{"compound": "KAgC2", "space_group": "P42/mmc", "method": "DSH", "calculated min. direct gap [eV]": 5.584}